{"compound": "amorphous Si3N4 with 4.3 NH2 and 4.3 NH per nm² versus amorphous SiO2 with 4.1 OH per nm²", "system": "initial uptake of (ethylcyclopentadienyl)(pyrrolyl)ruthenium with no inhibitor, precursor at 10 Pa", "method": "transition-state theory on rev-vdW-DF2//r2SCAN+rVV10 (no better than guessing on published processes)", "remark": "this method missed its lab check on sticking probabilities; first steps on ideal surfaces, not a film's selectivity; one patch of a glass that a learned potential made; the slab has a lower form; this approach missed its lab check on selectivity; uptake on SiO2 is rough", "difference in log10 uptake rate between Si3N4 and SiO2 (250 °C, first minus second)": -8.3, "difference in log10 uptake rate between Si3N4 and SiO2 (350 °C, first minus second)": -6.9}